* SrN₆ (Fddd): HSE06 hybrid DFT calculated bandgap 4.96 eV